DFT results

the (010) orthorhombic Al5NiPdSr surface (Imm2) (10.8-Å-thick slab) was studied in DFT (r2SCAN), where its γ_surf equals 1.39 J m⁻².
the (001) monoclinic Sc2Y3 surface (C2/c) (4.1-Å-thick slab) was studied in DFT (LDA), where its density of states within about 0.2 eV of the Fermi energy equals 2.615 states/eV per atom.
rhombohedral Bi2AlGa (R3m) was studied in PET-MAD-S 1.6 (machine-learned potential), where its enthalpy of formation equals -0.01 eV per atom.
A neutral tantalum-site vacancy (V_Ta) in tetragonal Pt2MnTa (P4/mmm) (32-atom simulation cell) was studied in PBEsol+DMFT, where its highest long-lived on-site d-electron moment in the paramagnetic (PM) phase equals 3.285 μ_B and its maximum instantaneous local moment of a d shell equals 3.509 μ_B.
the (110) monoclinic BiTl5Se4 surface (C2/m) (8.3-Å-thick slab) was studied in TASK, where its ionisation energy equals 4.82 eV.
Within DFT (r2SCAN), a two-dimensional structure of FeYF6 is found to have an ionisation energy of 8.79 eV.
Substitutional antimony on the germanium site (Sb_Ge) in hexagonal Zr5Ge3 (P63/mcm) (1/12 substitution) was studied in DFT (r2SCAN), where its density of states within about 0.4 eV of the Fermi energy equals 0.518 states/eV per atom.
Within hybrid DFT (HSE06), the (001) orthorhombic In2IrSr surface (Cmcm) (4.0-Å-thick slab) is found to have a work function of 3.36 eV.
Within DFT (LDA), the (100) tetragonal MnMgP surface (P4/nmm) (5.6-Å-thick slab) is found to have a total magnetic moment per atom of 0.90 Bohr magnetons per atom.
Within r2SCAN+D3(BJ)-ATM, orthorhombic In3CuAu12 (Amm2) is found to have a density of states within about 0.4 eV of the Fermi energy of 0.292 states/eV per atom.
Within r2SCAN+D3(BJ), Ti4VN4 (I4/m) is found to have a density of states within about 0.2 eV of the Fermi energy of 0.420 states/eV per atom.
Within r2SCAN+rVV10, substitutional cobalt (Co_C) (site 1 of 2) in graphite (C) (P63/mmc) (x_Co = 3.57%) (remark: doubtful: the moment doesn't fit the electron count, so bands are partly filled on this k-mesh) is found to have an optical reflectivity at a wavelength of 589 nm of 26.30 %, a n(589 nm) of 2.416, a k at 589 nm of 1.202, a n(193 nm) of 0.720 and a k at 193 nm of 0.981.